Calculations on a 2D sheet of W2Te3S (+1.5% biaxial strain in its plane) with rVV10 (remark: doubtful) yield an electron affinity (EA) of 4.09 eV.